Simulation summary

compound	space group	method	result	experimental value
Y2Be2GeO7	P-421m	r2SCAN	ρ 4.83 g/cm³; energy relative to the most stable decomposition products -20 meV per atom; cohesive energy of the solid 6.43 eV per atom	-
orthorhombic La2CoO4	-	r²SCAN+U	ρ 6.83 g/cm³; energy relative to the most stable decomposition products 13 meV per atom	-
Ti8CN3	No. 12	r2SCAN	ρ 4.82 g/cm³; energy relative to the most stable decomposition products 37 meV per atom; cohesive energy of the solid 6.20 eV per atom; DOS at E_F 0.61 per eV per atom	-
Ag2BeGeO4	No. 82	r2SCAN	ρ 6.35 g/cm³; energy relative to the most stable decomposition products 23 meV per atom	-
BiSc4Te3	I4/mmm	r²SCAN+rVV10	ρ 6.27 g/cm³; energy relative to the most stable decomposition products 56 meV per atom; cohesive energy of the solid 4.55 eV per atom; DOS at E_F 0.62 per eV per atom	-
Ni4SnGeO8	No. 71	r²SCAN+U	ρ 6.12 g/cm³; energy relative to the most stable decomposition products 109 meV per atom	-
K3SbS3	P213	r²SCAN+rVV10	ρ 2.69 g/cm³; energy relative to the most stable decomposition products -107 meV per atom; cohesive energy of the solid 3.29 eV per atom	-
Hf2CN	R-3m	r2SCAN	ρ 13.19 g/cm³; energy relative to the most stable decomposition products 9 meV per atom; cohesive energy of the solid 7.84 eV per atom; DOS at E_F 0.22 per eV per atom	-
brannerite-type MgV2O6	-	r2SCAN	ρ 3.65 g/cm³; energy relative to the most stable decomposition products 13 meV per atom; cohesive energy of the solid 5.78 eV per atom	-
Rb2MgSnTe4	No. 121	r²SCAN+rVV10	ρ 4.79 g/cm³; energy relative to the most stable decomposition products -31 meV per atom; cohesive energy of the solid 3.05 eV per atom	-
LaAuTl2	I4/mmm	r2SCAN	ρ 11.58 g/cm³; energy relative to the most stable decomposition products 1 meV per atom; cohesive energy of the solid 3.42 eV per atom; DOS at E_F 0.52 per eV per atom	-
Pr2SeS2	No. 164	HSE06	ρ 5.15 g/cm³; energy relative to the most stable decomposition products 29 meV per atom	-
KMgBi	P4/nmm	r²SCAN+rVV10	ρ 4.57 g/cm³; energy relative to the most stable decomposition products -153 meV per atom; cohesive energy of the solid 2.38 eV per atom	-
alpha-B	No. 166	r2SCAN	ρ 2.48 g/cm³; energy relative to the most stable decomposition products 0 meV per atom; cohesive energy of the solid 6.19 eV per atom	B (phase not stated): cohesive energy 5.81 eV per atom (0 K); B (α, R-3m): density 2.46 g/cm³ (298 K)
Ca2Ru3O8	No. 12	r2SCAN	ρ 5.11 g/cm³; energy relative to the most stable decomposition products 35 meV per atom; cohesive energy of the solid 5.36 eV per atom	-
Sc3AlO6	No. 148	r2SCAN	ρ 3.90 g/cm³; energy relative to the most stable decomposition products -1 meV per atom; cohesive energy of the solid 6.99 eV per atom	-